Calculated properties

Task: estimate the SG4 result for HfNiGa(10-10) surface (No. 189) (film 17.6 angstroms in thickness).
Answer: density of states within about 0.2 eV of the Fermi level 0.505 states/eV per atom

Task: estimate the MS1 result for Ir3InAl2(110) surface (No. 123) (film 8.4 angstroms in thickness).
Answer: work function 4.99 eV

Task: estimate the MACE-MPA-0 (machine-learned potential) result for Cr4AuGeC2 (No. 187).
Answer: elastic constant C44 44.15 GPa, Poisson's ratio (Hill average) 0.336, longitudinal speed of sound in a polycrystal 5.103 km/s, transverse speed of sound in a polycrystal 2.536 km/s and elastic Debye temperature 375.0 K

Q: What does DFT-r2SCAN give for the (100) surface of HfPt8 (I4/mmm) (8.4 Å film)?
A: The surface energy is 2.25 J/m2.

Task: estimate the DFT-r2SCAN result for Zr6CuAs2(10-10) surface (No. 189) (film 19.2 angstroms in thickness).
Answer: surface energy 1.69 J/m2

Task: estimate the vdW-DF-cx result for MgTaOs2 (No. 123).
Answer: density of states within about 0.4 eV of the Fermi level 0.633 states/eV per atom

Q: What does DFT (LDA) give for In2SbSe(110) surface (No. 123) (film 14.8 angstroms in thickness)?
A: The work function is 4.63 eV.

Q: What does DFT-r2SCAN give for a neutral O vacancy (site 2 of 4) in Sr3NbTi2O9 (No. 65) (30-atom supercell, referenced to the pure elements)?
A: The formation energy is 6.47 eV.

Task: estimate the PET-OMat-S (machine-learned potential) result for Na2TlAs (No. 11).
Answer: lowest optical phonon at the zone centre (negative if imaginary) 30.86 cm⁻¹

Q: What does DFT-r2SCAN give for a freestanding sheet of BaRh2F12 (No. 2) (1 ML)?
A: The magnetic moment is 0.27 μB/atom.

Task: estimate the DFT-PBEsol result for a P atom occupying an O lattice site (4-fold site) in T′-La2CuO4 (No. 139) (site fraction 1/20).
Answer: density of states within about 0.4 eV of the Fermi level 0.094 states/eV per atom

Task: estimate the DFT-PBEsol result for a Pb atom occupying a Bi lattice site (site 2 of 3) in La2RhBi4 (No. 115) (site fraction 1/16).
Answer: density of states within about 0.4 eV of the Fermi level 0.721 states/eV per atom

Q: What does r2SCAN+D3(BJ) give for a Bi atom occupying a Ti lattice site in Mg2TiO4 (No. 55) (site fraction 1/4) (remark: doubtful)?
A: The net spin moment of the cell is 0.500 μB and the largest spin moment on one atom is 0.083 μB.

Q: What does DFT-r2SCAN give for YZrZn2 (No. 123)?
A: The density of states within about 0.2 eV of the Fermi level is 0.736 states/eV per atom and the mean Fermi velocity is 2.598 10⁵ m/s.

Q: What does DFT-r2SCAN give for a Ge atom occupying a Si lattice site (site 3 of 3) in 5H-CaAlSi (No. 187) (site fraction 1/20)?
A: The substitution energy is -0.27 eV.

Task: estimate the DFT-PBEsol result for a (10-10) film of Rb2O (about 14 Å thick).
Answer: theoretical band gap 0.23 eV

Q: What does DFT-HSE06 give for La3NiSi3(010) surface (No. 44) (film 8.7 angstroms in thickness)?
A: The density of states within about 0.2 eV of the Fermi level is 0.755 states/eV per atom.

Q: What does PET-OMat-S (machine-learned potential) give for a neutral In vacancy in InAl2NP2 (No. 44) (30-atom supercell, referenced to the pure elements)?
A: The formation energy is 3.76 eV.

Q: What does PET-MAD-S 1.6 (machine-learned potential) give for Ba4CaF10 (No. 87)?
A: The lowest optical phonon at the zone centre (negative if imaginary) is 88.98 cm⁻¹.

Q: What does DFT-PBEsol give for the (100) surface of TaB2 (I41/amd) (6.4 Å film)?
A: The density of states within about 0.2 eV of the Fermi level is 0.225 states/eV per atom.

Task: estimate the DFT (LDA) result for a Ni atom occupying a Co lattice site in UCo (No. 199) (site fraction 1/16).
Answer: substitution energy 0.16 eV

Q: What does DFT-r2SCAN give for Hg2SiTe4 (No. 121) (remark: doubtful)?
A: The hole mass (harmonic mean over directions) is 0.214 m_e.

Task: estimate the DFT-HSE06 result for a La atom occupying a Sr lattice site in SrCuAs (No. 109) (site fraction 1/10) (remark: doubtful: it includes the strain energy of another functional's geometry).
Answer: substitution energy -0.42 eV

Task: estimate the DFT-PBEsol result for a Pb atom occupying a Ga lattice site in W3Ga (No. 223) (site fraction 1/8).
Answer: density of states within about 0.4 eV of the Fermi level 0.411 states/eV per atom